DFT results

V_O near the interface of m-HfO$_2$ (001) over amorphous SiO$_2$ (at a depth of 0.7 Å in monoclinic HfO$_2$ from interface 1) was studied in HISS (remark: one site in one model; shallow levels aren't counted), where its preferred charge state with E$_F$ at the top of the valence band of monoclinic HfO$_2$ equals 2 e and its equilibrium charge state q for E$_F$ at the monoclinic HfO$_2$ CBM equals 0.00 e.